DFT results

La3Cu3Sb4 [I-43d] by r²SCAN → density 7.52 g/cm^3, energy relative to the most stable decomposition products -6 meV atom⁻¹, cohesive energy (E_coh) 4.31 eV atom⁻¹
tetragonal silver hafnium telluride (AgHf2Te2) [I4/mmm], (001) facet by r2SCAN+D4 → work function φ 4.19 eV
rhombohedral TlFe(CO3)(SeO3) [R3], (2-1-16) facet by r2SCAN+U+rVV10 → surface energy per unit area 0.53 J/m²
orthorhombic rubidium vanadium selenide (Rb2VSe3) [Cmcm] by r2SCAN+rVV10 → G 10 GPa, modulus of elasticity 25 GPa
monoclinic copper cadmium gallium sulfide (CuCd2GaS4) [P2], In at the Cd position by derived from HSE06, and from a hydrogen-like model (on r2SCAN's band mass), and from the study of a defect (r2SCAN, against HSE06's band edges) → E_f(ionized donor, E_F = E_CBM) 0.30 eV
Sr2Pd2Sb [Immm] by r²SCAN → bulk elastic modulus 63 GPa
tetragonal Mg-Ti-Zn-Ga compound MgTi3Zn2Ga10 [P4/mmm] by r²SCAN → magnetization M 0.00 μ_B/atom
orthorhombic MgCdIn2As2Te2 [Pmn2_1] by r²SCAN → mean atomic volume 31.3 Å³/atom
K3MoO5 [I4/mmm] by r²SCAN → ΔE_f -2.03 eV atom⁻¹
triclinic Pt4Br5F11 [P1] by r2SCAN+rVV10 → ΔE_f -1.13 eV atom⁻¹
ZB gallium arsenide, H at an interstitial site by r²SCAN → binding energy of a single interstitial H atom -2.05 eV, volume occupied by a single inserted H atom 19.5 Å3
CoAuO2 [P63/mmc], (10-10) surface, no spin by r2SCAN+U → work function φ 4.83 eV
ScHf3Co2 [Fd-3m] by r²SCAN → ΔE_f -0.13 eV atom⁻¹
tetragonal hafnium titanium carbide (HfTiC2) [P4/mmm] by r²SCAN → mean atomic volume 11.4 Å³/atom
rhombohedral Zr-W-Mo-Re compound Zr4W3Mo3Re2(01-12) surface [R-3m] by r²SCAN → surface energy per unit area 3.07 J/m²
Ac2IrN3 [Immm] by r2SCAN+rVV10 → mean atomic volume 16.8 Å³/atom